First-principles data

Formula; Symmetry; System; Theory; Remark; Calculated bandgap [eV]; measured
WMo3S6Se2; Cm, #8; under 4 GPa; DFT-LDA; -; 0.52; -
KSbO3; R-3, #148; -; HSE06@PBE; -; 4.51; -
HfSiO4; R-3m, #166; -; GGA-PBEsol; -; 1.68; HfSiO4 (amorphous): band gap 6.0 eV
CdHgZnS3; Imm2, #44; -; HSE06@PBE; -; 1.73; -
CsCl-type AlRh; -; fixed MnRh cell; GGA-PBEsol; -; 0.00; -
RuBN2; P-6m2; on the lattice of FeBN2; rVV10; -; 0.00; -
GaAl2P2As; P3m1, #156; -; HSE06@PBE; -; 1.83; -
stannite Cu2CdSnSe4; I-42m; +3% uniaxial strain along [110], other dimensions held; optB86b-vdW; -; 0.00; unstrained Cu2CdSnSe4 (tetragonal, I-42m): band gap 0.89 eV
Ge2VSbTe5; P3m1, #156; (0001) in-plane biaxial strain of -2.25%; HSE; doubtful: the run may have ended in a false, metastable or unconverged electronic or spin state; 0.00; -
Co3PdFe2; P3m1; -; GGA-PBEsol; -; 0.00; -
W2MoSi6; C222, #21; +2.4% equibiaxial strain in (100), other strain components zero; HSE; -; 0.35; -
Mg2CdZnO4; P4/mmm; at 12 GPa; RPBE; -; 0.44; -
ScSbSeTe2; -; two-dimensional crystal, both in-plane lattice constants changed by -1.2%; revTPSS; -; 0.92; -
monoclinic RbH2PO4; P2_1/c, #14; -; HSE06@PBE; -; 6.89; -
GaSe; -; two-dimensional crystal, uniaxial strain ε_xx = +1.5%, x ∥ shortest lattice vector; HSE06@PBE; -; 2.64; -
Na3Li3Sb2; P3m1, #156; -; HSE06@PBE; -; 1.52; -